Computed values

Compound  Theory  Remark  Thermodynamic energy threshold E_thr at 0 K [eV]
fragmentation of gaseous Co(SiH3)(CO)3 into Co(CO)3 and SiH3⁻ upon electron capture  PBE0-D3(BJ)//ωB97X-D3(BJ)  not checked against measurements; the double hybrid and the other functionals disagree  0.64